[DFT-PBEsol] Fr2Na3I5 [C2/m], (010) surface, 9.9 Å film: surface energy = 0.17 J/m²
[DFT-HSE06] tetragonal Ag3La5(110) surface [P4/mmm], 8.0 Å film (remark: doubtful: it includes the strain energy of another functional's geometry): surface energy = 0.71 J/m²